Crystal, Symmetry, Method, Distance between the nearest scandium and selenium atoms [Å]
Sc3Se4, R-3m, r2SCAN+rVV10, 2.60